Na2FeF6 in I4/mmm, #139 was studied in r²SCAN+U shifted to the HSE06 gap, where its calculated absorption onset energy minus bandgap equals 0.18 eV, its absorption threshold for vertical transitions at α = 10 μm⁻¹ equals 2.60 eV, its α at 589 nm (direct transitions only) equals 1.5 per μm and its ideal solar cell efficiency η (thickness L = 0.5 μm, direct absorption) equals 17.7 %.
Na3Tl3FeO8 in C2/m, #12 was studied in r²SCAN shifted to the HSE06 gap, where its calculated absorption onset energy minus bandgap equals 0.85 eV, its absorption threshold for vertical transitions at α = 10 μm⁻¹ equals 3.49 eV, its α at 589 nm (direct transitions only) equals 0.00 per μm and its ideal solar cell efficiency η (thickness L = 0.5 μm, direct absorption) equals 4.9 %.